{"formula": "hafnium tungsten zirconium carbide (Hf₃W₃Zr₂C₄)", "sg": "P3m1, trigonal", "case": "(0001) plane strained biaxially by +3.6%", "xc": "PBEsol", "a [Å]": 3.256, "lattice parameter c [Å]": 19.91, "ρ [g/cm^3]": 11.97, "⟨dNN⟩ [Å]": 2.368, "distance from hafnium to the closest atom in its first coordination shell [Å]": 2.226, "longest Hf bond length in the first coordination shell [Å]": 2.260}
{"formula": "NiZnSn₈ intermetallic", "sg": "C222, orthorhombic", "xc": "PBE", "a [Å]": 6.459, "cell length b [Å]": 11.88, "lattice parameter c [Å]": 6.477, "ρ [g/cm^3]": 7.174, "⟨dNN⟩ [Å]": 2.758}
{"formula": "tantalum niobium carbide (TaNbC₂)", "sg": "P6̄m2, hexagonal", "xc": "PBEsol", "a [Å]": 3.680, "lattice parameter c [Å]": 4.389, "ρ [g/cm^3]": 9.612, "⟨dNN⟩ [Å]": 2.124}
{"formula": "tantalum platinum silicide (TaPtSi)", "sg": "F4̄3m, cubic", "xc": "PBEsol", "a [Å]": 5.951, "ρ [g/cm^3]": 12.73, "⟨dNN⟩ [Å]": 2.577}
{"formula": "calcium niobium oxide (CaNbO₃)", "sg": "Pm3̄m, cubic", "case": "20 GPa", "xc": "r2SCAN", "a [Å]": 3.884, "ρ [g/cm^3]": 5.129, "⟨dNN⟩ [Å]": 2.103, "average Ca-site bond length (12 nearest neighbors) [Å]": 2.746}
{"formula": "Na₃AsS₄", "sg": "P4̄2₁c, tetragonal", "case": "3 GPa", "xc": "LDA", "a [Å]": 6.673, "lattice parameter c [Å]": 6.718, "ρ [g/cm^3]": 3.021, "⟨dNN⟩ [Å]": 2.388}
{"formula": "cadmium gallium lead oxide (CdGa₂PbO₆)", "sg": "R3̄, rhombohedral", "case": "3 GPa", "xc": "r2SCAN", "a [Å]": 5.294, "lattice parameter c [Å]": 16.05, "ρ [g/cm^3]": 7.097, "⟨dNN⟩ [Å]": 1.996, "average Cd-site bond length (6 nearest neighbors) [Å]": 2.303}
{"formula": "TaW intermetallic", "sg": "Cmmm, orthorhombic", "case": "[100] axis strained uniaxially by +1.5%", "xc": "PBEsol", "a [Å]": 3.254, "cell length b [Å]": 4.546, "lattice parameter c [Å]": 4.490, "ρ [g/cm^3]": 18.24, "⟨dNN⟩ [Å]": 2.772, "distance from tungsten to the closest atom in its first coordination shell [Å]": 2.772}
{"formula": "aluminum indium oxide (AlInO₃)", "sg": "R3̄c, rhombohedral", "case": "(0001) plane strained biaxially by +2%", "xc": "PBE", "a [Å]": 5.335, "lattice parameter c [Å]": 12.87, "ρ [g/cm^3]": 5.960, "⟨dNN⟩ [Å]": 1.988, "distance from aluminum to the closest atom in its first coordination shell [Å]": 1.956, "longest Al bond length in the first coordination shell [Å]": 1.956}
{"formula": "HfGeSi₄O₁₂", "sg": "C2, monoclinic", "case": "9 GPa", "xc": "PBEsol", "remark": "doubtful", "a [Å]": 7.896, "longest O bond length in the first coordination shell [Å]": 1.756}
{"formula": "SnCd₃Se₂Te₂", "sg": "P4mm, tetragonal", "case": "[110] axis strained uniaxially by -0.8%", "xc": "rev-vdW-DF2", "a [Å]": 4.212, "lattice parameter c [Å]": 11.95, "ρ [g/cm^3]": 6.805, "⟨dNN⟩ [Å]": 2.888, "distance from selenium to the closest atom in its first coordination shell [Å]": 2.828, "longest Se bond length in the first coordination shell [Å]": 2.994}
{"formula": "MoSi₂C₃", "sg": "Imm2, orthorhombic", "case": "[100] axis strained uniaxially by -1.5%", "xc": "PBE", "a [Å]": 3.007, "cell length b [Å]": 9.669, "lattice parameter c [Å]": 4.653, "ρ [g/cm^3]": 4.619, "⟨dNN⟩ [Å]": 1.909, "distance from silicon to the closest atom in its first coordination shell [Å]": 1.878}
{"formula": "magnesium manganese vanadium oxide (MgMnVO₄)", "sg": "Cmcm, orthorhombic", "xc": "PBE+U", "a [Å]": 5.781, "cell length b [Å]": 8.954, "lattice parameter c [Å]": 6.528}
{"formula": "MgAgCu intermetallic", "sg": "Imma, orthorhombic", "case": "[010] axis strained uniaxially by +1%", "xc": "PBEsol", "a [Å]": 4.962, "cell length b [Å]": 5.512, "lattice parameter c [Å]": 7.177, "ρ [g/cm^3]": 6.623, "⟨dNN⟩ [Å]": 2.659, "distance from silver to the closest atom in its first coordination shell [Å]": 2.580}
{"formula": "AgPt₃Au₂ intermetallic", "sg": "C2, monoclinic", "case": "(001) plane strained biaxially by +0.8%", "xc": "r2SCAN", "a [Å]": 4.962, "cell length b [Å]": 8.634, "lattice parameter c [Å]": 4.835, "ρ [g/cm^3]": 18.36, "⟨dNN⟩ [Å]": 2.792, "distance from silver to the closest atom in its first coordination shell [Å]": 2.818}
{"formula": "zirconium titanium tin telluride (ZrTi₂SnTe₈)", "sg": "C2/m, monoclinic", "xc": "PBE+D3(BJ)", "a [Å]": 12.59, "cell length b [Å]": 7.814, "lattice parameter c [Å]": 9.232, "ρ [g/cm^3]": 6.539, "⟨dNN⟩ [Å]": 2.795, "conventional-cell β [°]": 132.1}